r²SCAN run on Ba2C2Br [C2/c, no. 15] finished: average DOS within approximately ±0.2 eV of the Fermi level = 0.406 states/eV per atom